orthorhombic Ga₂Al₂Sb₃As (space group Pmm2) | MN15-L | calculated minimum direct energy gap 1.003 eV
PbSe2 (space group I4/mcm), +1.5% uniaxial strain along [100] | optPBE-vdW | volume per atom 28.3 Å3/atom
trigonal GeSi₅C₆ (space group P31m), on the lattice of SnSi5C6 | evGW0@r2SCAN | calculated minimum direct energy gap 3.240 eV
YPd5Si (space group P4/mmm) | WC | N(E) within ~0.2 eV of EF 0.148 states/eV per atom
In4BSb5 (space group Imm2), -0.5% biaxial strain in the (001) plane | r²SCAN | lattice parameter along the a axis 4.404 angstrom | length of lattice vector b 22.21 angstrom | c lattice constant 6.355 angstrom | calculated density 5.765 g/cc | nearest-neighbor distance averaged over all atoms 2.617 angstrom | shortest bond length from In to its first coordination sphere 2.789 angstrom
orthorhombic YZn₂Ga (space group Amm2) | HSE | calculated energy band gap 0.00 eV
rhombohedral MgCdZnSe₃ (space group R3m) | HISS | calculated energy band gap 2.53 eV
LiFeCl6 (space group P-1) | GGA-PBEsol | ΔEf -0.81 eV per atom
monoclinic VIr₂Ni₂ (space group C2/m) | HSE | G_Hill 125.0 GPa | polycrystalline Young's modulus (Hill) 328.9 GPa | νH 0.315 | longitudinal wave speed cL in a polycrystal 5.584 km s⁻¹ | polycrystalline shear wave velocity 2.900 km s⁻¹ | elastic Debye temperature θD 418.0 K
CdSnTe2 (space group R-3m), on the lattice of PbSnTe2 | LDA | N(E) within ~0.2 eV of EF 0.186 states/eV per atom
orthorhombic KNa₂ZnH₅ (space group Immm) | PET-MAD-S 1.6 (machine-learned potential) | volume per atom 12.7 Å3/atom
orthorhombic In₂TlAl₂Sb₅ (space group Imm2), at 3 GPa | r2SCAN0 | calculated minimum direct energy gap 1.637 eV
rhombohedral In₄Ga₃P₂As₅ (space group R3m) | PET-OMAD-S (machine-learned potential) | ΔEf -0.21 eV per atom
monoclinic Ta₃NbCN₃ (space group Pm) | GGA-PBEsol | electron-phonon resistivity at 300 K 20.0 μΩ-cm
monoclinic ScO₂ (space group C2/m), -1.5% uniaxial strain along [100] | GGA-PBEsol | energy difference ΔE with respect to the unstrained lattice 1.747 meV per atom | tension-positive uniaxial stress -3.495 GPa
rhombohedral Sc₂Si₃Ge (space group R-3m) | HSE | frequency of the lowest Γ-point optical mode (negative values denote imaginary frequencies) 74.00 cm^-1
tetragonal YZn₃Al₄ (space group P4/mmm) | GGA-PBEsol | ΔEf -0.23 eV per atom
orthorhombic NbCu₅ (space group Cmmm) | r²SCAN | calculated density 8.957 g/cc | nearest-neighbor distance averaged over all atoms 2.519 angstrom | lattice parameter along the a axis 4.322 angstrom | length of lattice vector b 8.111 angstrom | c lattice constant 4.343 angstrom | average distance from the Cu site to its 12 nearest neighbors 2.662 angstrom
hexagonal K₂NaBi (space group P6₃/mmc), -1% biaxial strain in the (0001) plane | HSE | calculated minimum direct energy gap 0.390 eV | energy difference ΔE with respect to the unstrained lattice 0.897 meV per atom | average in-plane stress (tensile positive) -0.368 GPa
rhombohedral V₃Mo₃Sn₂ (space group R32) | HSE | calculated energy band gap 0.00 eV
orthorhombic CaLaRhPt (space group Amm2) | sX-LDA | calculated energy band gap 0.00 eV
tetragonal YScInAl (space group P4mm) | HSE | N(E) within ~0.2 eV of EF 0.363 states/eV per atom | average vF 4.746 10⁵ m/s | G_Hill 31.95 GPa | polycrystalline Young's modulus (Hill) 82.92 GPa | stiffness matrix element C11 82.69 GPa | stiffness matrix element C12 60.21 GPa
lithium niobate-type MgTiO₃, +2% biaxial strain in the (10-10) plane | DD-r2SCANH | calculated energy band gap 5.82 eV; vs observed: unstrained MgTiO3 (R-3): band gap 3.7 eV (298 K)
triclinic SiGeO₄ (space group P1), -0.5% biaxial strain in the (100) plane | LDA | calculated minimum direct energy gap 4.379 eV